First-principles data

La6RhSb2 (P31m), neutral Sb vacancy, 27-atom cell; HISS; average DOS within approximately ±0.4 eV of the Fermi level: 0.971 states/eV per atom
rhombohedral SrUO4 (strontium monouranate) (R-3m), (11-20) surface plane, 3.9 Å thick layer; PBEsol; surface energy σ: 0.68 J m⁻²
Mg2GaAl2 (P2/m), (001) surface, 13.8 Å film; vdW-DF; work function φ: 3.97 eV
monoclinic YAsO (Cm), point defect F(O), 1 in every 10 substituted; PBEsol; a-axis lattice constant: 5.532 Å; b: 13.97 Å; c: 3.912 Å; average nearest-neighbor distance at the 4-coordinate dopant site: 2.360 Å; lattice volume change on a per-atom basis: -0.703 %
Mn5Ni (P-62m), (10-10) surface, 7.4 Å film; MEAM (force field); surface energy σ: 1.60 J m⁻²
AgCu3In (P-1), (001) surface, 6.1 Å film; HSEsol; computed band gap: 0.00 eV
tetragonal Zn6S2Se3Te (P-4m2), neutral point defect Vac(Zn) (site 2 of 3), relative to the pure elements, supercell of 24 atoms; r2SCAN (remark: doubtful: the cell, or its vacuum, may be too small for this result); defect formation energy: 2.38 eV
monoclinic Pd2Au2Cu (110) surface (C2/m), 7.1 Å thick layer; optB88-vdW; average DOS within approximately ±0.2 eV of the Fermi level: 0.581 states/eV per atom
Ga3PSb2 (R3), neutral Ga-on-Sb antisite (site 2 of 2), 24-atom cell, from the pure elements; r2SCAN+D3(BJ)-ATM; defect formation energy: 1.44 eV
monoclinic SnPtS3Se (C2/m); HSE06; computed largest energy gap near the Fermi level: 1.573 eV; computed energy gap between occupied and unoccupied states: 1.573 eV
TiV2WSi2 (Pm); r2SCAN; average DOS within approximately ±0.4 eV of the Fermi level: 0.658 states/eV per atom; G_Hill: 57.02 GPa; VRH-averaged elastic modulus E: 155.7 GPa; VRH Poisson's ratio: 0.366; longitudinal wave velocity of the polycrystalline aggregate: 5.888 km/s; polycrystalline shear wave velocity: 2.710 km/s
monoclinic ZnWO4 (zinc tungsten oxide) (P21/c), (010) surface plane, 11.7 Å thick layer; PBEsol; surface energy σ: 0.37 J m⁻²
Ti4AgIn3 (I4/mmm), neutral In-on-Ti antisite, 32-atom cell; PBEsol; average DOS within approximately ±0.4 eV of the Fermi level: 0.974 states/eV per atom
Pt7Ni5 (P2/m), neutral Ni vacancy (next to 6 Ni and 6 Pt), 24-atom cell; PBEsol+DMFT; highest long-lived on-site d-electron moment in the paramagnetic (PM) phase: 0.378 μ_B; maximum instantaneous local moment of a d shell: 1.076 μ_B
orthorhombic Ba2Si (dibarium silicide) (Pnma), (001) surface plane, 10.0 Å thick layer; r2SCAN+D3(BJ); surface energy σ: 0.53 J m⁻²
chalcopyrite CuGaS2 (I-42d), Au substituting for Ga, 1 in 8; r2SCAN (remark: doubtful: the moment doesn't fit the electron count, so bands are partly filled on this k-mesh); net spin magnetic moment per cell: 0.593 μ_B; maximum local spin moment: 0.046 μ_B